crystal; symmetry; system; theory; remark; substitution energy E_sub [eV]
Cs2Mn3Se4; Ibam; Bi substituting for Mn (site 1 of 2), 1 in 12; LDA; "not the ground state; doubtful: it includes the strain energy of another functional's geometry"; 1.05
MgCdHg₂Se₄; I4̄2m, No. 121; point defect Tl(Cd), on 1 of 4 sublattice sites; r2SCAN; -; 1.32
MgLi3; Pm-3m; Al substituting for Li, 1 in 24; PET-OMat-S (machine-learned potential); -; -0.29
SrMgGe; Pnma, No. 62; point defect Sb(Ge), on 1 of 8 sublattice sites; PBEsol; -; -0.44
BaCu₂O₂; I4₁/amd, No. 141; point defect Ni(Cu), on 1 of 12 sublattice sites; mBEEF; doubtful: it includes the strain energy of another functional's geometry; 0.35
Pd₂MnTe₄; I4₁/amd, No. 141; point defect As(Te), on 1 of 16 sublattice sites; PBEsol; -; 0.38
UFe₂P₂; I4/mmm, No. 139; point defect Co(Fe), on 1 of 10 sublattice sites; PBEsol; -; 0.09
Zr₄Ru₇Si₆; Im3̄m, No. 229; point defect Hf(Zr), on 1 of 8 sublattice sites; r2SCAN; -; 0.08